Computed values

According to BEEF-vdW, Al substituting for Ge (site 5 of 8) in Sn3Ge8Si3 (Cm) (1 in 16) (remark: doubtful: it includes the strain energy of another functional's geometry) has a substitution energy of 0.0 eV.
According to HSE, the Y2MnGa3 (10-10) surface (P63/mmc) (9.5 Å thick layer) has a work function of 3.1 eV.
According to vdW-DF2, a neutral Tl self-interstitial (Tl_i) in K2TlAsCl6 (R3) (simulation box of 30 atoms) has a net spin moment of the cell of 1 μB and a largest spin moment on one atom of 0.353 μB.
At the GGA-PBEsol level, Zn3Sb2O6 (P21/c) shows an elastic Debye temperature of 243.1 K.
At the GGA-PBEsol level, CdHg2Te3 (Cc) shows a volume of 34 Å³ per atom.
According to r²SCAN, the LiRaFeF6 (11-20) surface (P312) (10.6 Å thick layer) has a surface energy of 0.5 J/m².
According to HSE, substitutional Nb on the Mo site (Nb_Mo) in ordered W0.75Mo0.25S0.75Se1.25 (Pm) (1-in-4 replacement) (remark: doubtful: it includes the strain energy of another functional's geometry) has a substitution energy of -0.6 eV.
At the r²SCAN level, ordered Na0.5Li0.5VS2 (P-3m1) shows a volume of 15 Å³ per atom.
According to HSE, the (100) surface of CrB-type YGe (Cmcm) (6.4 Å film) has a theoretical band gap of 0.0 eV. In the lab, bulk YGe (Cmcm) shows a band gap of 0 eV (metallic, no gap).
According to r²SCAN, a neutral missing N atom (V_N) (site 2 of 6) in Ga3Al4BN8 (Cm) (48 atoms per supercell, pure elements as reference) (remark: doubtful: the cell isn't fully relaxed) has a formation energy of 4.3 eV.
At the GGA-PBEsol level, the Ti4RhCo (101) surface (P4/mmm) (11.4 Å thick layer) (remark: doubtful: the cell isn't fully relaxed) shows a surface energy of 2.4 J/m².
At the r²SCAN level, the HfZr2N (100) surface (Cmc21) (6.4 Å thick layer) shows a mean distance to the nearest neighbour of 2.154 Å, a distance between the film's outermost nuclei of 5.082 Å and a shortest distance between two atoms of 2.099 Å.
According to GGA-PBEsol, the Au2Sn3 (10-11) surface (R-3c) (11.7 Å thick layer) has a density of states within about 0.2 eV of the Fermi level of 0.465 states/eV per atom.
According to r²SCAN, the Pt2Ag (11-20) surface (P-3m1) (12.4 Å thick layer) has a density of states within about 0.2 eV of the Fermi level of 1.045 states/eV per atom.
According to GGA-PBEsol, Ag9PdCu6 (Pm) (small pair separation) has a density of states within about 0.4 eV of the Fermi level of 0.287 states/eV per atom and an interaction energy of the pair (negative for attraction) of 0.132 eV.
At the MN15-L level, BaCuSO (Pmmm) shows a density of states within about 0.4 eV of the Fermi level of 0.353 states/eV per atom.
At the optB88-vdW level, substitutional Sb on the Te site (Sb_Te) in Ba2AuTe2F2 (P-4m2) (1-in-8 replacement) shows a density of states within about 0.4 eV of the Fermi level of 0.411 states/eV per atom.
According to DFT-LDA, the InSn (110) surface (I41/amd) (6.9 Å thick layer) has a density of states within about 0.2 eV of the Fermi level of 0.408 states/eV per atom.
According to r²SCAN, NiAu2Zn (P4mm) has a density of states within about 0.2 eV of the Fermi level of 0.377 states/eV per atom and a mean Fermi velocity of 6.677 10⁵ m/s.
According to r²SCAN, O substituting for S in β-HgS (F-43m) (3.7% O) has a lattice constant a of 5.902 Å, a mean distance from the doped site to its 4 nearest neighbours of 2.306 Å and a change in volume per atom of -1.330 %.
At the GGA-PBEsol level, the Co5Ag3 (100) surface (Imm2) (3.9 Å thick layer) shows a surface energy of 1.8 J/m².
According to DFT-LDA, a neutral Ti vacancy (site 5 of 5) in Ti7WCu8 (Amm2) (32-atom cell, from the pure elements) (remark: doubtful: it includes the strain energy of another functional's geometry) has a formation energy of 3.4 eV.
According to r²SCAN, substitutional S on the I site (S_I) in Sr2OI2 (Ibam) (1-in-12 replacement) has a net spin moment of the cell of 1 μB and a largest spin moment on one atom of 0.663 μB.
At the N12 level, La4FeNiO8 (C2/m) shows a density of states within about 0.4 eV of the Fermi level of 0.341 states/eV per atom, a spin polarisation near the Fermi level of -56.44 % and a largest spin moment on one atom of 2.816 μB.